Calculated properties

[r²SCAN with HSE06 band edges] Ru contact to Ge(100): electron barrier = 0.60 eV, hole barrier = 0.05 eV [lab value: Ru on Ge: Schottky barrier for electrons 0.38 eV (300 K, n-type, highest reported value)]